Simulation summary

| compound | space group | system | method | result |
|---|---|---|---|---|
| paraelectric lithium niobate | No. 167 | (0001) biaxial strain, ε = -3% | GGA-PBEsol | elastic strain energy 18.04 meV per atom; mean in-plane stress σ∥ (positive = tensile) -9.551 GPa |
| zinc-blende indium nitride | - | (111) biaxial strain, ε = +1% | GFN1-xTB (tight binding) | elastic strain energy 1.438 meV per atom; mean in-plane stress σ∥ (positive = tensile) 1.295 GPa |
| C1 Hf4 N2 | No. 119 | (100) biaxial strain, ε = -1.6% | PET-MAD-S 1.6 (machine-learned potential) | elastic strain energy 10.65 meV per atom; mean in-plane stress σ∥ (positive = tensile) -8.242 GPa |
| S1 Te1 Ti1 | - | sheet, uniaxial strain εxx = +1%, x ∥ shortest lattice vector | r²SCAN | elastic strain energy 0.677 meV per atom; σ2D (uniaxial, tensile positive) 0.609 N/m |
| ZrSnS2Se2 | P3m1 | +2% uniaxial strain along [1-100], other dimensions held | PET-MAD-S 1.6+D3(BJ) (machine-learned potential) | elastic strain energy 3.665 meV per atom; uniaxial tensile stress (negative in compression) 2.356 GPa |
| silica (SiO2) | No. 227 | (110) biaxial strain, ε = +2% | PW91 | elastic strain energy 10.40 meV per atom; mean in-plane stress σ∥ (positive = tensile) 4.687 GPa |
| K6TaNbO16 | C2 | -3% biaxial strain in the (001) plane, other dimensions held | MACE-MPA-0+D3(BJ) (machine-learned potential) | elastic strain energy 9.070 meV per atom; mean in-plane stress σ∥ (positive = tensile) -3.368 GPa |
| ordered Al0.5In0.5GaS3 | No. 146 | (0001) biaxial strain, ε = +2.4% | PET-OMat-S (machine-learned potential) | elastic strain energy 11.28 meV per atom; mean in-plane stress σ∥ (positive = tensile) 3.748 GPa |
| H1 I1 Na1 Rb1 | No. 99 | uniaxial strain ∥ [001]: +2% | PBE+D3 | elastic strain energy 0.972 meV per atom; uniaxial tensile stress (negative in compression) 0.457 GPa |
| As5 Ga5 In1 Sb1 | No. 156 | +2.4% biaxial strain in (0001), no Poisson relaxation | LDA | elastic strain energy 12.51 meV per atom; mean in-plane stress σ∥ (positive = tensile) 3.448 GPa |
| cubic rubidium hexafluorosilicate | No. 225 | uniaxial strain ∥ [001]: -0.5% | r²SCAN | elastic strain energy 0.034 meV per atom; uniaxial tensile stress (negative in compression) -0.118 GPa |
| hexagonal-diamond germanium | No. 194 | (0001) biaxial strain, ε = +2.4% | GFN1-xTB (tight binding) | elastic strain energy 11.74 meV per atom; mean in-plane stress σ∥ (positive = tensile) 2.999 GPa |
| ordered Cd0.5Zn0.5S0.75Se0.25 | No. 160 | uniaxial strain ∥ [0001]: +1.5% | Stillinger-Weber (force field) | elastic strain energy 1.590 meV per atom; uniaxial tensile stress (negative in compression) 1.461 GPa |
| defect chalcopyrite HgAl2Se4 | I-4 | +1.5% biaxial strain in the (110) plane | MACE-MPA-0 (machine-learned potential) | elastic strain energy 2.769 meV per atom; mean in-plane stress σ∥ (positive = tensile) 1.089 GPa |
| F2 Hf1 Te1 | No. 123 | (001) biaxial strain, ε = -1% | TPSS | elastic strain energy 4.415 meV per atom; mean in-plane stress σ∥ (positive = tensile) -2.417 GPa |
| Li2ZrMoO4 (lithium zirconium molybdenum oxide) | No. 187 | +3% biaxial strain in (0001), no Poisson relaxation | MACE-MPA-0 (machine-learned potential) | elastic strain energy 21.66 meV per atom; mean in-plane stress σ∥ (positive = tensile) 10.61 GPa |